Calculated properties

single Nb-for-Ni substitution 1.7 Å under the mixed Ni–Si termination of NiSi(111), crystal axes b, a, c in order of increasing length by RPBE on rescaled rev-vdW-DF2 geometries (remark: the same calculation in rev-vdW-DF2 missed its lab check on pure metals; metastable, as a structure with a displaced host atom lies lower) -> reaction energy for substituting Nb for Ni, consuming solid Nb and forming ferromagnetic solid Ni 1.24 eV, E_segr from a like site at 4.0 Å depth to this site (negative if exothermic) -0.26 eV
substitutional cobalt impurity on a host site 2.2 Å below the stepped (211) face of iridium by BEEF-vdW on rescaled rev-vdW-DF2 geometries (remark: the same calculation in rev-vdW-DF2 missed its lab check on pure metals) -> substitution energy relative to bulk Ir and ferromagnetic bulk Co -0.13 eV, E_segr from a like site at 4.6 Å depth to this site (negative if exothermic) -0.29 eV
B in place of one Ta atom 4.6 Å below the Ta(110) surface by RPBE on rescaled rev-vdW-DF2 geometries (remark: the same calculation in rev-vdW-DF2 missed its lab check on pure metals) -> substitution energy E_sub with BH3 gas minus 3/2 H2 as the B reservoir and solid Ta as the Ta reservoir 0.94 eV
single Zn-for-Sc substitution 0.2 Å under the mixed Al–Sc termination of Al3Sc(111) by BEEF-vdW on rescaled rev-vdW-DF2 geometries (remark: the same calculation in rev-vdW-DF2 missed its lab check on pure metals) -> formation energy of substitutional Zn on the Sc site (referenced to the elemental solids) 1.71 eV, E_segr from a like site at 4.9 Å depth to this site (negative if exothermic) -1.02 eV
Ti_Si defect in the topmost plane of the Si-terminated (011) surface of IrSi, crystal axes b, a, c in order of increasing length by r2SCAN+rVV10 on rescaled rev-vdW-DF2 geometries (remark: the same calculation in rev-vdW-DF2 missed its lab check on pure metals) -> formation energy of substitutional Ti on the Si site (referenced to the elemental solids) 0.18 eV
single In-for-Ru substitution in the uppermost atomic plane of Ru(10-10) by rev-vdW-DF2 (remark: this method missed its lab check on pure metals) -> substitution energy E_sub with InH3 gas minus 3/2 H2 as the In reservoir and solid Ru as the Ru reservoir -3.55 eV, E_segr from a like site at 4.6 Å depth to this site (negative if exothermic) -2.57 eV
one Ni-for-Al substitution 1.1 Å deep in Al3Ta(110) with Al termination by rev-vdW-DF2 (remark: this method missed its lab check on pure metals) -> substitution energy relative to bulk Al and ferromagnetic bulk Ni 0.47 eV, E_segr from a like site at 4.0 Å depth to this site (negative if exothermic) -0.15 eV
Ga at an Ti site in a-Ti42C17N41, site-averaged by PBEsol on r2SCAN geometries (remark: not checked against measurements; a learned potential made the glass) -> substitutional formation energy referenced to bulk Ga and bulk Ti 3.83 eV
one Mo-for-Si substitution 1.4 Å deep in NiSi2(111) with Si termination by r2SCAN+rVV10 on rescaled rev-vdW-DF2 geometries (remark: the same calculation in rev-vdW-DF2 missed its lab check on pure metals) -> formation energy of substitutional Mo on the Si site (referenced to the elemental solids) 1.53 eV, E_segr from a like site at 4.6 Å depth to this site (negative if exothermic) 0.43 eV
one B-for-Si substitution 4.2 Å deep in TaSi2(10-12) with Si termination by r2SCAN+rVV10 on rescaled rev-vdW-DF2 geometries (remark: the same calculation in rev-vdW-DF2 missed its lab check on pure metals) -> substitution energy E_sub with BH3 gas minus 3/2 H2 as the B reservoir and solid Si as the Si reservoir 0.55 eV
Ge in place of one Si atom 2.6 Å below the Si-terminated MnP-type RhSi(011) surface, axes b < a < c by BEEF-vdW on rescaled rev-vdW-DF2 geometries (remark: the same calculation in rev-vdW-DF2 missed its lab check on pure metals) -> formation energy of substitutional Ge on the Si site (referenced to the elemental solids) 0.70 eV, E_segr from a like site at 4.2 Å depth to this site (negative if exothermic) 0.04 eV
one palladium atom incorporated on the titanium sublattice of C54-type TiSi2 at 1.0 Å below the silicon-terminated (111) face, unit cell with a < b < c by RPBE on rescaled rev-vdW-DF2 geometries (remark: the same calculation in rev-vdW-DF2 missed its lab check on pure metals; the clean surface is partly reconstructed) -> formation energy of substitutional Pd on the Ti site (referenced to the elemental solids) 0.50 eV, E_segr from a like site at 4.7 Å depth to this site (negative if exothermic) -1.06 eV
single Sb-for-Al substitution in the surface plane of RhAl(110) with mixed Al/Rh termination by BEEF-vdW on rescaled rev-vdW-DF2 geometries (remark: the same calculation in rev-vdW-DF2 missed its lab check on pure metals) -> substitution energy E_sub with SbH3 gas minus 3/2 H2 as the Sb reservoir and solid Al as the Al reservoir -1.40 eV, E_segr from a like site at 4.3 Å depth to this site (negative if exothermic) -2.83 eV
single C-for-Si substitution in the surface plane of Ti5Si3(0001) with mixed Si/Ti termination by RPBE on rescaled rev-vdW-DF2 geometries (remark: the same calculation in rev-vdW-DF2 missed its lab check on pure metals) -> formation energy of substitutional C at the Si site with respect to CH4(g) − 2 H2(g) and Si(s) 2.08 eV, E_segr from a like site at 5.1 Å depth to this site (negative if exothermic) -1.35 eV
W in place of one Si atom in the top plane of the Ru/Si-terminated CsCl-type RuSi(110) surface by BEEF-vdW on rescaled rev-vdW-DF2 geometries (remark: the same calculation in rev-vdW-DF2 missed its lab check on pure metals) -> formation energy of substitutional W on the Si site (referenced to the elemental solids) 2.07 eV, E_segr from a like site at 4.2 Å depth to this site (negative if exothermic) -0.06 eV
substitutional Ta on the Si site 3.5 Å below the Ni-terminated δ-Ni2Si(100) surface, crystal axes b, a, c in order of increasing length by rev-vdW-DF2 (remark: this method missed its lab check on pure metals; the clean slab may be magnetic; metastable, as a structure with a displaced host atom lies lower) -> formation energy of substitutional Ta on the Si site (referenced to the elemental solids) 1.57 eV